First-principles data

r²SCAN gives Ni3Si (Fm-3m) a volume of 10 Å³ per atom.